{"compound": "TiAl growth by thermal ALD from alternating pulses of TiI4 (first) and Al(C2H5)3 (second) on a γ-TiAl(110) substrate with Al termination", "system": "doses: 10 Pa for 2 s then 100 Pa for 10 s, with 5 s purges", "method": "a mean-field microkinetic model on r2SCAN+rVV10//rev-vdW-DF2 (worse than guessing on published processes)", "remark": "this model missed its lab check; saturation is unsure, as dense layers rebuild the surface; the slab's lower magnetic state isn't used; no growth of TiAl, with solid TiC favoured; that may be false, as this functional puts deposition too far uphill; not yet steady", "net Al loading per cycle at T = 100 °C [atoms/nm²]": 0.00, "net Ti loading per cycle at T = 100 °C [atoms/nm²]": 0.0069}
{"compound": "amorphous Si52N56H16 (a model of Si-rich SiN:H at 13 at.% H concentration)", "system": "reaction Si-N + H2O → Si-OH + H-N of one molecule with one Si-N bond, at one 1.78 Å bond picked for a low transition state, with the attacked Si bonded to 3 N and 1 Si, and the leaving N to 3 Si at angles of 103° and 113° to the bond, before the molecule comes", "method": "r2SCAN+rVV10", "remark": "the glass is a bond-switching model", "net atomic charge on the attacked Si (Bader) [e]": 2.72, "net atomic charge of the leaving N from Bader analysis [e]": -2.29}
{"compound": "gas-phase reaction AlMe3(NH2Me) → AlMe3 + MeNH2", "method": "a collision-limit estimate on CCSD(T)//PBE0-D3(BJ)", "remark": "not checked against measurements", "common logarithm of an upper bound on the high-pressure-limit rate constant in s⁻¹ at 200 °C": 5.9, "common logarithm of an upper bound on the high-pressure-limit rate constant in s⁻¹ at 300 °C": 8.0, "common logarithm of an upper bound on the high-pressure-limit rate constant in s⁻¹ at 400 °C": 9.4}
{"compound": "near-interface Ge dangling bond (back bonds: 2 Ge, 1 O) in SiO2 on Ge(001)", "system": "0.6 Å into the Ge from interface 1, total charge 0, reaction: Ge• + HF → Ge-F + H", "method": "DFT-r2SCAN", "remark": "one path at one site in one model; the released atom ends up bonded, not free; not checked against measurements", "ΔE_FS vs. DB⁰ + HF(g) [eV]": 0.20, "reaction energy referenced to isolated reactants, with the products fully separated [eV]": 0.96}